## In2B2PAs3 in No. 8, +0.75% (010) biaxial strain
r2SCAN+rVV10 results
remark: doubtful: the gap is so narrow that the bands may be crossed or inverted
theoretical lowest direct band-gap energy E_dir: 0.016 eV

## K2SBr3F3 in Fmm2
DFT (PBEsol) results
heat of formation: -1.52 eV per atom